First-principles data

We ran DFT-LDA on Ca2Mg2PAsI2 in No. 10 (remark: doubtful: the cell and its end members may not have kept one structure) and found that its energy relative to the composition-weighted average of Ca4PAsI2 and Mg4PAsI2 in their P2/m forms is 2.240 meV atom⁻¹.